According to r²SCAN ΔSCF on r²SCAN+rVV10 geometries, a B atom (bonded to 3 Cl, and to O of the surface) of intact adsorbed BCl3 on amorphous HfO2 with 6.7 OH per nm² (coverage 0.84 per nm²) (remark: not checked against measurements; one small patch, and a learned potential made the glass; a bond of the surface opens) has a XPS chemical shift of B 1s vs. B bonded to 3 Cl in BCl3(g) of -2.57 eV, an initial-state part of BE(B 1s) − BE(1s of B bonded to 3 Cl in BCl3 gas) of -1.26 eV and a core-hole screening part of the B 1s CLS relative to B coordinated to 3 Cl in an isolated BCl3 molecule of -1.31 eV.
According to HSE06 ΔSCF on r²SCAN geometries, B on Si's site next to interstitial Na in diamond cubic Si (Fd-3m) (charge 0, atom: B with 4 Si at 2.07 to 2.18 Å and 1 Na at 2.36 Å, part of the defect) (remark: such values missed their lab check, which had only other elements; one k-point can split like atoms by about 0.3 eV) has a B 1s core-level binding energy shift relative to substitutional B on the Si site in charge state -1 of 0.71 eV.
At the r²SCAN ΔSCF level, a silicon substitutional neighboring a boron substitutional in Ge-I (at the measured lattice, charge -1, atom: B with 1 Si at 2.08 Å and 3 Ge at 2.15 to 2.16 Å, part of the defect) (remark: such values missed their lab check, which had only other elements; one k-point can split like atoms by about 0.3 eV) shows a B 1s core-level binding energy shift relative to substitutional B on the Ge site in charge state -1 of -0.09 eV, an initial-state contribution to the B 1s core-level shift relative to substitutional B on the Ge site in charge state -1 of -0.14 eV and a final-state contribution to the B 1s core-level shift relative to B on the Ge site in charge state -1 of 0.05 eV.
According to PBEsol ΔSCF on r²SCAN geometries, boron-site copper in cubic BN (charge -2, atom: B with 4 N at 1.48 to 1.59 Å, 2.6 Å from the defect) (remark: such values missed their lab check, which had only other elements) has a ΔE_B(B 1s) relative to the perfect crystal of -1.50 eV.
According to HSE06 ΔSCF on r²SCAN+rVV10 geometries, a B atom (bonded to 3 F, and to N of the surface) of intact adsorbed BF3 on AlN(0001) with three NH2 and one NH3 per four outermost Al atoms, one on each (coverage 1.00 × 10¹⁴ cm⁻²) (remark: not checked against measurements; the slab has an unscreened polarization field) has a XPS chemical shift of B 1s vs. B bonded to 3 F in BF3(g) of -5.37 eV.
According to r²SCAN ΔSCF on r²SCAN+rVV10 geometries, a B atom (in BClH2N; bonded to N and Cl, and to O of the surface) of the adsorbed product of the step O-BCl2* + NH3 → O-BCl(NH2)* + HCl (earlier: BCl3 binds at O-H and loses Cl as HCl) on (101) face of alpha-cristobalite SiO2 carrying 4.9 hydroxyls per square nanometre as single silanols (coverage 0.61 × 10¹⁴ cm⁻²) (remark: not checked against measurements; the product may have lower forms) has a XPS chemical shift of B 1s vs. B bonded to 3 Cl in BCl3(g) of -1.50 eV, an initial-state part of BE(B 1s) − BE(1s of B bonded to 3 Cl in BCl3 gas) of -1.28 eV and a core-hole screening part of the B 1s CLS relative to B coordinated to 3 Cl in an isolated BCl3 molecule of -0.22 eV.
According to r²SCAN ΔSCF on r²SCAN+rVV10 geometries, a B atom (bonded to 3 F, and to O of the surface) of intact adsorbed BF3 on OH-terminated amorphous InGaZnO4 (6.9 OH nm⁻²) (coverage 0.86 × 10¹⁴ cm⁻²) (remark: not checked against measurements; one small patch, and a learned potential made the glass; the surface is metastable, as it has a lower form; partly dissociated, with a bond stretched by over 18%; a bond of the surface opens) has a XPS chemical shift of B 1s vs. B bonded to 3 F in BF3(g) of -4.11 eV, an initial-state part of BE(B 1s) − BE(1s of B bonded to 3 F in BF3 gas) of -1.74 eV and a core-hole screening part of the B 1s CLS relative to B coordinated to 3 F in an isolated BF3 molecule of -2.37 eV.
According to RPBE ΔSCF on r²SCAN+rVV10 geometries, a B atom (in B2H6; bonded to 4 H, and to Ta of the surface) of reacted B2H6 (rearranged) on bare cubic TaN(100), distorted (coverage 0.65 per nm²) (remark: not checked against measurements; the thin slab distorts; the surface is metastable, as it has a lower form; the slab is probably too thin, so it may be 0.4 eV off; other products may be lower) has a ΔBE(B 1s) vs. B bonded to 4 H and B in B2H6(g) after adding Φ of the adsorbate-free surface of -4.02 eV.